Zn2SiO4 (space group I-42m)
functional: DFT (LDA)
calculated minimum direct band gap: 3.121 eV
measured: Zn2SiO4 (willemite, R-3): band gap 5.4 eV

Cu2ZnSiS4 (space group Pmn21), In substituting for Si, 1 in 4
functional: DFT (r2SCAN)
lattice parameter along the a axis: 7.375 angstrom
unit cell dimension b: 6.475 angstrom
c-axis lattice parameter: 6.171 angstrom
mean dopant-site bond length (CN = 4): 2.442 angstrom
lattice volume change on a per-atom basis: 2.816 %

CoInSn (space group P4/mbm)
functional: DFT-PBEsol
density of electronic states g(E) within roughly 0.4 eV on either side of the Fermi level: 0.744 states/eV per atom

CsCl-type IrAl, substitutional lead on the iridium site, substituted fraction x = 1/16
functional: DFT (r2SCAN)
lattice parameter along the a axis: 3.025 angstrom
mean dopant-site bond length (CN = 8): 2.735 angstrom
lattice volume change on a per-atom basis: 3.227 %

TaS2, substitutional bismuth on the sulfur site in a sheet, substituted fraction x = 1/24
functional: DFT (r2SCAN)
lattice parameter along the a axis: 3.393 angstrom
geometric thickness (center to center of the outermost atoms): 3.759 angstrom
mean dopant-site bond length (CN = 3): 2.908 angstrom
relative change in area per atom: 0.507 %

YLuO3(11-20) surface (space group R3c), d_slab = 8.5 Å
functional: hybrid DFT (HSE06)
average nearest-neighbor distance ⟨dNN⟩: 2.164 angstrom
separation of the film's two opposite outermost atomic planes: 7.264 angstrom
minimum interatomic distance: 2.116 angstrom

Ga2GeBi(1 1 0) surface (space group I-42d), d_slab = 8.5 Å
functional: DFT (r2SCAN)
average nearest-neighbor distance ⟨dNN⟩: 2.498 angstrom
separation of the film's two opposite outermost atomic planes: 7.394 angstrom
minimum interatomic distance: 2.395 angstrom

ZrIr2Zn (space group Fm-3m), substitutional ruthenium on the iridium site, substituted fraction x = 1/16
functional: DFT (r2SCAN)
density of electronic states g(E) within roughly 0.4 eV on either side of the Fermi level: 0.171 states/eV per atom

Zr4PtSi (space group P4/mcc), neutral platinum interstitial, 24-atom supercell, elemental reference states
functional: DFT (LDA)
remark: doubtful: it includes the strain energy of another functional's geometry
E_f: 0.84 eV

Cs4Co2Se3SF2 (space group Cm)
functional: hybrid DFT (HSE06)
E_f: -1.27 eV per atom

Ca6Mg2N (space group Fm-3m), neutral calcium interstitial, 36-atom supercell, elemental reference states
functional: PET-OMat-S (machine-learned potential)
E_f: 2.43 eV

LaTaO4 (space group Cmc21), Ir substituting for Ta, 1 in 4
functional: DFT-PBEsol
remark: doubtful: two programs disagree under PBEsol
largest single-site spin moment (m_max): 0.830 μB

Y3Cu3PdGa4 (space group Imm2)
functional: DFT-PBEsol
E_f: -0.57 eV per atom

Ti4Mo3(0 1 0) surface (space group Cm), d_slab = 4.7 Å
functional: DFT-PBEsol
workfunction: 3.60 eV

Ti3Cu (space group Pm-3n), neutral Ti-on-Cu antisite, 32-atom cell
functional: hybrid DFT (HSE06)
density of electronic states g(E) within roughly 0.4 eV on either side of the Fermi level: 0.857 states/eV per atom

Ta2NbWSi8 (space group P2/m), V substituting for Ta (site 2 of 2), 1 in 8
functional: DFT-PBEsol
substitutional energy: 0.16 eV